First-principles data

r2SCAN+U gives VOF2 in Cc a hole mass (along c) of 6.8 m_e and a hole mass (along b) of 18 m_e.
r2SCAN+rVV10 gives Cs3Dy3ZrS8 in R-3m a hole mass (in the ab plane) of 0.60 m_e and a hole mass (along c) of 13 m_e.
r²SCAN predicts that monoclinic RbCuGaF6 in C2, no. 5 has a hole mass (along a) of 14 m_e.
r2SCAN+rVV10 gives rhombohedral C12H24Al2F12N24Zn3 in R-3, no. 148 a hole mass (in the ab plane) of 30 m_e and a hole mass (along c) of 5.1 m_e.
r2SCAN+U+rVV10 gives monoclinic TlCdFeCl5 in C2/c, no. 15 a hole mass (at 6° from c) of 17 m_e and a hole mass (along b) of 18 m_e.
r²SCAN gives rhombohedral MgMnS2 in R3m, no. 160 a hole mass (in the ab plane) of 2.3 m_e and a hole mass (along c) of 1.3 m_e.
r2SCAN+rVV10 gives monoclinic C32H20Cl4Cu2N2O8 in C2/m, no. 12 a hole mass (along b) of 1.1 m_e.
r2SCAN+rVV10 predicts that Ca3BrCl5 in Cmmm has a hole mass (along c) of 3.8 m_e, a hole mass (along a) of 4.3 m_e and a hole mass (along b) of 10 m_e.
r²SCAN gives BaSn2F6 in C2/c a hole mass (along b) of 1.4 m_e, a hole mass (at 7° from the normal to the bc plane) of 1.5 m_e and a hole mass (at 7° from c) of 3.0 m_e.
r²SCAN gives tetragonal SrTe3O8 in P4_2/m, no. 84 a hole mass (in the ab plane) of 4.2 m_e and a hole mass (along c) of 0.43 m_e.
r2SCAN+rVV10 gives Na2UPu2S6 in C2/m a hole mass (along a) of 0.80 m_e, a hole mass (along b) of 2.6 m_e and a hole mass (normal to the ab plane) of 24 m_e.
r2SCAN+rVV10 gives monoclinic C6H4N3NaO3S in P2_1/c, no. 14 a hole mass (normal to the ab plane) of 8.2 m_e and a hole mass (along b) of 23 m_e.
r2SCAN+rVV10 gives monoclinic Hg2O(NO3) in P2_1/c, no. 14 a hole mass (at 28° from [10−1]) of 0.61 m_e, a hole mass (at 11° from [101]) of 1.6 m_e and a hole mass (along b) of 3.5 m_e.
r2SCAN+rVV10 predicts that CsSnSe3 in P-1 has a hole mass (at 34° from the normal to the ab plane) of 1.0 m_e, a hole mass (at 31° from b) of 2.5 m_e and a hole mass (at 19° from a) of 4.1 m_e.
r²SCAN predicts that monoclinic Na2Cu2NpS4 in C2/m, no. 12 has a hole mass (along b) of 0.39 m_e, a hole mass (at 2° from a) of 2.3 m_e and a hole mass (at 2° from the normal to the ab plane) of 23 m_e.
r2SCAN+rVV10 predicts that orthorhombic La3BiS6 in Cmc2_1, no. 36 has a hole mass (along c) of 2.3 m_e, a hole mass (along b) of 3.4 m_e and a hole mass (along a) of 5.4 m_e.
r²SCAN gives tetragonal Hg4CdF10 in I4/m, no. 87 a hole mass (in the ab plane) of 9.5 m_e and a hole mass (along c) of 8.4 m_e.
r²SCAN predicts that monoclinic Ba2Te3O10 in C2/m, no. 12 has a hole mass (at 2° from a) of 0.52 m_e, a hole mass (along b) of 0.82 m_e and a hole mass (at 2° from the normal to the ab plane) of 15 m_e.
r2SCAN+rVV10 gives triclinic CsPuHCl6 in P1, no. 1 a hole mass (at 20° from [10−1]) of 6.3 m_e and a hole mass (at 21° from a) of 10 m_e.
r2SCAN+rVV10 gives C19H16N2OS in P1 a hole mass (at 8° from [1−10]) of 8.4 m_e.
r²SCAN predicts that rhombohedral CaBi2O4 in R3m, no. 160 has a hole mass (in the ab plane) of 1.9 m_e and a hole mass (along c) of 6.8 m_e.
r2SCAN+rVV10 gives trigonal RbScPuCl6 in P-31c, no. 163 a hole mass (in the ab plane) of 22 m_e.
r2SCAN+rVV10 predicts that monoclinic Tl2HgZnCl6 in C2/m, no. 12 has a hole mass (at 15° from c) of 0.92 m_e, a hole mass (along b) of 1.3 m_e and a hole mass (at 15° from the normal to the bc plane) of 2.0 m_e.
r2SCAN+U gives rhombohedral La2CoAlO6 in R-3, no. 148 a hole mass (in the ab plane) of 4.9 m_e and a hole mass (along c) of 3.2 m_e.